TASK run on missing O atom near the interface of a SiO2 film on Si(110), site in the amorphous SiO2 film, 0.7 Å off interface 1, CN = 2 (Si) (remark: one site in one model; shallow levels aren't counted) finished: charge state of lowest formation energy over the whole Si band gap = 0.00 e